Computed values

monoclinic Ca₅VO₆ (space group C2/m) by HSE (remark: not the ground state) => shortest V–neighbor distance in the first coordination shell 2.273 Å, maximum first-shell V–neighbour separation r_max 2.284 Å